Calculated properties

W-doped 2H-MoS$_{2}$ monolayer (free-standing) with W replacing Mo and a neighbouring adsorbed H atom / DFT-HSE06 (remark: a charge is only barely stable; such values missed their lab check) / (0/−1) charge transition level above the VBM: 2.13 eV / (0/−1) charge transition level below the CBM: 0.09 eV / Fermi-level position of the 0/-1 charge-state transition, with the vacuum level as zero: -4.25 eV
abstraction SiH(CH$_{3}$)$_{3}$(g) + OH(g) → Si(CH$_{3}$)$_{3}$(g) + H$_{2}$O(g) / PW6B95-D3(BJ)//ωB97X-D3(BJ) / Δ$_{r}$H(298 K): -97.5 kJ mol⁻¹
gas-phase formation of SiH$_{2}$ClNHC(CH$_{3}$)$_{3}$ and HCl from SiH$_{2}$Cl$_{2}$ and (CH$_{3}$)$_{3}$CNH$_{2}$ by protonolysis / PBE0-D3(BJ)//ωB97X-D3(BJ) (remark: the same calculation in ωB97M-V missed its lab check on activation energies; the saddle lies below the separated products) / 298 K activation enthalpy for the singlet channel measured from the separated-reactant asymptote: 3.5 kJ mol⁻¹
bare W(110), reaction Al(iBu)3 → C12H26Al* + H* (by C-H scission; Al(iBu)3 = triisobutylaluminium), 1.48 nm² cell / optB88-vdW//r2SCAN+rVV10 (remark: r2SCAN+rVV10 missed its lab check on barriers) / activation barrier from the adsorbed state: 0.45 eV / ΔE‡ relative to the separated reactants: -2.09 eV
gaseous SnCl3(NEt2)⁻, doublet, anion of: trichloro(diethylamido)tin / ωB97X-D3(BJ) / vibrational zero-point energy: 3.864 eV
reaction Ni(iPr-dad)2* → Ni(CH3CH(CH3)NCHCHNC(CH3)CH3)(iPr-dad)* + H* on Ni/Si-terminated NiSi(111), iPr-dad: 1,4-diisopropyl-1,4-diazabutadiene / RPBE//rev-vdW-DF2 (remark: the reactant is unbound in this method, so this means little; the top lies below the separated reactants or products) / activation barrier relative to the adsorbed reactant: -0.14 eV
monoclinic HfO2 (space group P21/c), C on O's site next to C on O's site, in its lowest form at each charge / DFT-HSE06 (remark: the supercell may bias an open shell's anisotropy; not checked against measurements) / defect level E(+2/+1) − E$_{v}$, hydrostatic strain with ΔV/V₀ = -1.5%: 3.522 eV / (+2/+1) charge transition level above the VBM at -2% biaxial strain in the (001) plane: 3.559 eV / (+2/+1) charge transition level above the VBM at +2% biaxial strain in the (001) plane: 3.591 eV / defect level E(+2/+1) − E$_{v}$, uniaxially stressed along [100] to -1% strain: 3.575 eV / defect level E(+2/+1) − E$_{v}$, uniaxially stressed along [100] to +1% strain: 3.513 eV
dissociative electron capture by gaseous CoCl$_{2}$(C$_{2}$H$_{4}$) to form the CoCl$_{2}$⁻ anion and neutral C$_{2}$H$_{4}$ / CCSD(T)//ωB97X-D3(BJ) (remark: not checked against measurements) / E$_{th}$ (thermochemical, 0 K): -1.90 eV
fluorinated ($\bar{1}$11)-oriented slab of monoclinic HfO$_{2}$ with 18.3 × 10¹⁴ fluorine atoms per cm², reaction Hf(PMe3)2* + 4 F* → Hf vacancy + HfF4(PMe3)2(g) at a top Hf atom (originally bonded to already come out onto the surface, 6.3 Å from its site, and has 6 F), restructured surface, 1.31 nm² supercell / RPBE//r2SCAN+rVV10 (remark: not checked against measurements; a state may be metastable; the surface has many rebuilt forms, and lower ones may exist; the surface is metastable, as it has a lower form) / desorption energy of the etching product: 0.97 eV
pristine MgO (100) facet, surface Mg atom (bonded to H and 5 O; 0.1 Å above the adsorbate-free surface's top heavy atom; one of 3 alike) beside reacted trisilylamine (rearranged), surface coverage 0.71 nm⁻² / r2SCAN ΔSCF on r2SCAN+rVV10 geometries (remark: its lab check passed, but had no case like this; its calibration, in a metal, may not carry over; other products may be lower) / Mg 2p3/2 core-level binding energy (CLBE, from the surface's pre-adsorption vacuum level, aligned to one measured peak): 53.56 eV
CrB-type SrSi, r2SCAN-relaxed structure, c < a < b / DFT-r2SCAN / product of bulk resistivity and electron mean free path for current along a, with constant mean free path: 50.0 ×10⁻¹⁶ Ω m² / ρλ along the b axis at constant λ: 90.4 ×10⁻¹⁶ Ω m² / ρλ along the c axis at constant λ: 27.7 ×10⁻¹⁶ Ω m² / constant-mean-free-path ρλ (harmonic mean over the three principal axes): 44.7 ×10⁻¹⁶ Ω m²
the aqueous cleavage of the Ge-O bond of Ge(OH)2F-OSiH3 (a cluster model of SiGe's oxide) by HCl, 3 further explicit waters, etchant at 1 mol/L, its parts already together, associative path / r2SCAN-D4/SMD//B3LYP-D4 (remark: this method missed its lab check) / free energy of the pre-reaction complex with respect to the isolated reactants at 25 °C: 14.1 kJ mol⁻¹ / G(TS1) − G(separated reactants) for Ge–Cl formation at 25 °C: 19.6 kJ mol⁻¹ / Gibbs free energy at 25 °C of adduct intermediate Int1 referenced to the infinitely separated reactants: -1.1 kJ mol⁻¹ / Gibbs energy ΔG of the 2nd intermediate (addition complex) relative to the infinitely separated reactants at 25 °C: 18.8 kJ mol⁻¹ / relative Gibbs energy of TS3 (Ge-O scission, 25 °C, separated reactants = 0): 30.0 kJ mol⁻¹ / G$_{rel}$ of the product complex (25 °C, reference: infinitely separated reactants): 18.8 kJ mol⁻¹
zinc-substituted zincblende GaN with a cation-site dopant fraction of 6.25% balanced by vacancies at 2.08% of the nitrogen positions, stress-free, Ga$_{45}$Zn$_{3}$N$_{47}$ SQS supercell, one configuration / DFT-r2SCAN (remark: not checked against measurements) / relative energy (wurtzite phase = 0): 1.9 meV per formula unit
oxidative addition RhCl(CO)$_{2}$(g) + SiH$_{4}$(g) → RhH(SiH$_{3}$)Cl(CO)$_{2}$(g) / ωB97X-D3(BJ) / Rh Hirshfeld charge (product): 0.19 e
SiHI3 adsorbed on Co/Si-terminated CoSi(100) / detailed balance with unit sticking on optB88-vdW//rev-vdW-DF2 (remark: the same calculation in rev-vdW-DF2 missed its lab check on binding energies; an adsorbate has partly split; some starts fell apart, so it may be short-lived) / desorption rate constant at 200 °C, log10(k/s⁻¹): -12.2 / desorption rate constant at 300 °C, log10(k/s⁻¹): -7.1 / desorption rate constant at 400 °C, log10(k/s⁻¹): -3.5
gaseous SnCl2(C2H4)⁺, doublet, cation of: dichloro(ethylene)tin / ωB97X-D3(BJ) / Sn partial atomic charge (Hirshfeld): 0.69 e / Hirshfeld charge per Cl atom: -0.05 e / net Hirshfeld charge on the ethylene ligand: 0.41 e / Hirshfeld spin on Sn: 0.52 / Hirshfeld N$_{α}$ − N$_{β}$ for each Cl atom: 0.16 / Hirshfeld spin population on the ethylene ligand: 0.16